DFT results

Calculations on hexagonal InAl2C (P6_3/mmc) with r2SCAN+rVV10+SOC yield a density of states within about 0.4 eV of the Fermi level of 0.155 states/eV per atom.
With HSE06 hybrid DFT, we obtain for S replacing O (S_{O}) (site 3 of 6) in monoclinic BaV3O8 (P2_1/m) (1 out of 32) a calculated gap between filled and empty levels of 2.747 eV, a net spin moment of the cell of 4 μB and a largest spin moment on one atom of 0.769 μB.
With N12, we obtain for orthorhombic Sc8MnFeCu6 (Fmmm) a net magnetic moment of 0.15 μB/atom.
Calculations on triclinic YAu3Ga2 (P-1) with r2SCAN meta-GGA yield a density of states within about 0.4 eV of the Fermi level of 0.324 states/eV per atom.